Simulation summary

TiNiCu2 intermetallic [P2_1/m, monoclinic], +0.5% biaxial strain in the (001) plane | r2SCAN meta-GGA | longest distance from Ni to its first shell of neighbours: 2.841 Å | strain normal to the (001) plane: -0.405 %
cobalt nickel boride (CoNi7B4) [Amm2, orthorhombic], +2% uniaxial strain along [001] | DFT (PBEsol) | longest distance from Ni to its first shell of neighbours: 2.687 Å | mean transverse strain: -0.588 %